DFT results

crystal; symmetry; theory; remark; result
ZrNbFe2Ir2Ga2; P-4m2; DFT (PBEsol); -; "volumetric mass density 11.90 g/cc; average nearest-neighbor distance ⟨dNN⟩ 2.627 Å; unit cell dimension a 4.222 Å; c-axis lattice parameter 6.413 Å; Nb-site bond length averaged over the 8 nearest neighbours 2.613 Å"
Co₇Hf; P6̄m2, No. 187; MS-PBEl; -; theoretical VBM–CBM gap 0.00 eV
VMg₅O₆; C2/m, No. 12; PET-OMat-S (machine-learned potential); -; bulk elastic modulus 143 GPa
spinel-type dilithium molybdate; -; PET-OMAD-S (machine-learned potential); -; "VRH shear modulus G 44.53 GPa; VRH-averaged elastic modulus E 112.7 GPa; elastic stiffness c11 119.5 GPa; elastic stiffness c12 60.18 GPa; elastic stiffness c44 58.50 GPa; Poisson's ratio from the Hill-averaged bulk and shear moduli 0.265"
GaCuMg₄; I422, No. 97; PET-MAD-S 1.6 (machine-learned potential); -; V/N 18.9 Å³/atom
BiLa₂O₂; I4/mmm, No. 139; hybrid DFT (HSE06); -; density of states within about 0.2 eV of the Fermi energy 0.122 states/eV per atom
ordered GaTe₀.₅Se₀.₅; Ima2, No. 46; DFT (PBEsol); -; "volumetric mass density 5.905 g/cc; average nearest-neighbor distance ⟨dNN⟩ 2.677 Å; unit cell dimension a 6.367 Å; cell length b 7.809 Å; c-axis lattice parameter 7.827 Å; Ga-site bond distance averaged over the first neighbor shell 3.059 Å"
Au4In3Sn3; P3m1; MS2; doubtful; density of states within about 0.2 eV of the Fermi energy 0.300 states/eV per atom